{"compound": "H loss from Si2H6* to form SiH3SiH2* and H* on the Si-terminated (111) facet of C54-type TiSi2 already bearing 10.3 Cl adatoms per nm²", "system": "1.36 nm² cell", "method": "rev-vdW-DF2", "remark": "not checked against measurements; the surface itself rearranges; the layer rearranges into a lower form than its reference; an adsorbed state may be short-lived; it may split as it lands; the layer rearranges into a higher form than its reference, and a lower one may exist; the layer has a lower arrangement that the search missed; may include a further rebuilding of the surface", "surface reaction energy ΔE, each adsorbate in its own cell [eV]": -0.34}
{"compound": "gas-phase dissociative ionization e⁻ + ScCl2(NHMe) → ScCl(NHMe)⁺ + Cl + 2 e⁻", "method": "r²SCAN-D4//ωB97X-D3(BJ)", "remark": "not checked against measurements", "thermochemical onset at 0 K [eV]": 11.48}
{"compound": "hydroxylated monoclinic HfO2 (-111) facet with 2.3 terminal OH and 2.3 μ-OH groups per nm²", "system": "N atom (bonded to 3 F, and to Hf of the surface) of intact adsorbed NF3, coverage 0.76 per nm²", "method": "r²SCAN+rVV10", "remark": "at best metastable, as a reacted form is lower", "shortest N–F bond length [angstrom]": 1.36, "longest N–F bond length [angstrom]": 1.39, "N–Hf bond length to the surface [angstrom]": 2.71, "height relative to the topmost heavy atom of the surface before adsorption [angstrom]": 0.8}
{"compound": "GaN(0001), with NH2 on three in four of the top Ga atoms and NH3 on the rest", "system": "band of the scissor of NH2 bonded to Ga (mixed with the antisymmetric deformation of NH3 bonded to Ga; the 2nd highest in wavenumber of 4 such; 3 modes per cell), 1.0 nm² cell", "method": "r²SCAN+rVV10", "remark": "not checked against measurements; the slab has an unscreened polarization field", "absolute IR intensity A per cell (E-field perpendicular to the surface) [km/mol]": 2.5}
{"compound": "α-quartz silica", "space_group": "P3_221", "system": "Be dopant on a Si site (Be_Si), net spin 0 μB at charge 0 and 1 μB at charge -1", "method": "HISS", "remark": "the spin is unsure; a lower electronic state was found; one vibration describes it poorly; such values missed their lab check", "Huang–Rhys factor in charge state 0, starting from the geometry of charge state -1": 70, "effective vibrational quantum ħΩ at charge 0 along the generalized coordinate Q between charge states 0 and -1 [meV]": 42, "Huang–Rhys factor in charge state -1, starting from the geometry of charge state 0": 270, "effective vibrational quantum ħΩ at charge -1 along the generalized coordinate Q between charge states 0 and -1 [meV]": 19}
{"compound": "the gas-phase dissociation IrH(PF3) → IrH + PF3", "method": "PBE0-D3(BJ)//ωB97X-D3(BJ)", "remark": "not checked against measurements; includes a large, rough spin-orbit shift", "bond dissociation energy D_0 [eV]": 2.29}
{"compound": "bare Ru(0001)", "system": "reaction AlMe2(OiPr) → AlMe(OiPr)* + Me* (AlMe2(OiPr) = isopropoxodimethylaluminium), 1.01 nm² cell", "method": "optB88-vdW//r²SCAN+rVV10", "remark": "not checked against measurements", "energy of the adsorbed products relative to the separated reactants, with surface annealing [eV]": -2.61}
{"compound": "Pca2₁ HfO2 with 3.12% Mg on cation sites, compensated by vacancies on 1.56% of O sites", "system": "(001) film at +3% biaxial strain, one quasi-random Hf31MgO63 cell, uniform polarization reversal with the polar and spacer layers swapping roles", "method": "r²SCAN+rVV10", "remark": "not checked against measurements", "energy of the switched state referenced to the as-built state, dopants staying on the same sites [meV per formula unit]": 8.0, "spontaneous polarization P_s (half the switched charge along c) [μC cm⁻²]": 38.7}
{"compound": "(benzene)(1,3-cyclohexadiene)ruthenium adsorbed on Mo(110), with half a layer of O in threefold hollows (2×1)", "system": "coverage 0.89 per nm², intact", "method": "rev-vdW-DF2", "remark": "not checked against measurements; partly dissociated, with a bond stretched by over 18%; at best metastable, as a reacted form is lower in r2SCAN+rVV10", "E_ad (negative values indicate attraction to the surface) [eV]": -0.78}
{"compound": "third transition state in the aqueous cleavage of the Si-N bond of SiF3-N(SiH3)2 (a cluster model of silicon nitride) by NH2OH (by its O)", "system": "3 further explicit waters, etchant at 1 mol/L, associative path; at this point: Si-O forms", "method": "B3LYP-D4/C-PCM", "Si-N bond distance (bond to the leaving group) [angstrom]": 1.969, "magnitude of the imaginary wavenumber [cm^-1]": 70, "d(Si–O) of the forming bond [angstrom]": 2.672, "entering group–reaction centre–leaving group angle [deg]": 86}
{"compound": "gas-phase reaction Cu(acac)2 → Cu(acac)(CH3) + CH3C(O)CHCO", "system": "acac: acetylacetonate", "method": "r²SCAN+rVV10//PBE0-D3(BJ)", "remark": "the same calculation in ωB97M-V missed its lab check on main-group barriers; the saddle lies below the separated products; a bond opens before this saddle, over an unknown barrier", "activation enthalpy ΔH‡ at 298 K, one step [kJ/mol]": 204.1}
{"compound": "Ge-doped ZnO (P63mc, 1.39% of Zn sites substituted, 5.9×10²⁰ cm⁻³)", "system": "periodic array of neutral dopants, at the undoped r2SCAN lattice, no spin-orbit coupling", "method": "LAK on r²SCAN geometries", "remark": "not checked against measurements", "number of free electrons donated by each dopant atom": 2}
{"compound": "Si(100)-(2×1), with one Cl on each dimer atom", "system": "etch step (*Si)2SiCl2 + Cl(g) → (*Si)SiCl3 + *Si• (Cl• breaking the Si-Si back bond; once the site has reacted with 1 Cl2), 1.18 nm² cell", "method": "transition-state theory on RPBE//r²SCAN+rVV10", "remark": "r2SCAN+rVV10 missed its lab check on barriers; includes the strain of a crowded layer; semilocal DFT tends to lower or remove radicals' barriers; the path was followed in a higher electronic state; the saddle may be that of another motion; without the halogen atom's spin-orbit coupling", "common logarithm of the reaction frequency per free site in s⁻¹ at 600 °C, gas supplied at 1 Torr": 3.1}
{"compound": "β-Ga2O3 (-112)-TB", "method": "DFT-r2SCAN", "remark": "not checked against measurements", "work of separation from the relaxed surface energies of the pristine crystal [J/m^2]": 3.38, "Griffith work of fracture of the perfect crystal on the boundary planes [J/m^2]": 4.04}
{"compound": "nitrogen substituting for oxygen in amorphous InGaZnO4 with a low density of 5.24 g/cm³", "system": "at an O site originally bonded to Zn at 1.99 Å, Zn at 2.00 Å, In at 2.05 Å, In at 2.16 Å", "method": "DFT-HSE06", "remark": "a learned potential made the glass; not checked against measurements, and a related check on crystals missed; one site in one model", "reaction energy E_r for occupying the vacant O site from ½N2 (charge state going from 0 to -1, electron chemical potential at the CBM, negative if downhill) [eV]": 0.57, "reaction energy E_r for occupying the vacant O site from ½N2 (charge state going from +2 to -1, electron chemical potential at the CBM, negative if downhill) [eV]": 0.12}
{"compound": "amorphous Si3N4 with 4.3 NH2 and 4.3 NH per nm²", "system": "reaction N-H* + MoOF4 → N-MoF4(OH)*, 1.16 nm² cell, gas at 10 Pa", "method": "transition-state theory on rev-vdW-DF2//r²SCAN+rVV10", "remark": "this method missed its lab check on sticking probabilities; a higher saddle may lie on the way; an electron probably moves on adsorption; its edge-sharing tetrahedra may be unusually reactive; one patch of a glass that a learned potential made; the saddle may be that of another motion; the slab has a lower form; with estimated vibrations", "log10 of the forward rate constant from the adsorbed state (s⁻¹) at 250 °C": 0.9}